With optB88-vdW//r2SCAN+rVV10, we obtain for the reaction Ru(chd)(CO)2* + H2 → RuH(CO)2(chd·H)* (and then RuC8H10O2 leaves to the gas) on TiN(111), with a full layer of O in the places of the next N, and H on one O in three, carrying the product of Ru(chd)(CO)3 → Ru(chd)(CO)2* + CO (0.93 nm² cell) (remark: not checked against measurements; a higher saddle may lie on the way; an unconfirmed saddle) an E_a from the adsorbed state of 0.54 eV and an E_TS relative to the separated reactants of 0.39 eV.

Calculations on the reaction O-H* + HfCp(NMe2)3 → O-Hf(C5H5)(NMe2)2* + HNMe2 (HfCp(NMe2)3 = (cyclopentadienyl)tris(dimethylamido)hafnium) on hydroxylated monoclinic HfO2(-111) slab with a terminal OH density of 2.3 nm⁻² and a bridging OH density of 2.3 nm⁻² (1.31 nm² cell) with rev-vdW-DF2//r2SCAN+rVV10 (remark: r2SCAN+rVV10 missed its lab check on barriers; a lower path may exist) yield an E_a from the adsorbed state of 0.15 eV and an E_TS relative to the separated reactants of -0.91 eV.

With ωB97M-V//r2SCAN+rVV10, we obtain for the reaction Ru(EtCp)* + H2 → RuH(EtCp)* + H* (with that H on an atom that held the fragment) on methylated amorphous SiO2 (a model of SiOCH), with 2.8 Si-CH3 and 1.4 OH per nm², carrying the product of O-H* + Ru(EtCp)(NC4H4) → O-Ru(EtCp)* + pyrrole (1.45 nm² cell) (remark: not checked against measurements; one patch of a glass that a learned potential made; the reference surface relaxed to a lower form; the slab may have a lower form) an E_a from the adsorbed state of 1.12 eV, an E_TS relative to the separated reactants of 0.53 eV and a reaction energy before product desorption, relative to the separated reactants of 0.33 eV.